First-principles data

[ωB97M-V//ωB97X-D3(BJ)] gas-phase reaction Rh[MeC(NMe)2](CO)2 + H → Rh(CH3NC(CH2)NCH3)(CO)2 + H2, Me-amd: N,N'-dimethylacetamidinate (remark: this method missed its lab check on transition metals' reaction enthalpies): Gibbs energy of reaction at 400 °C and 1 bar = -39.4 kJ/mol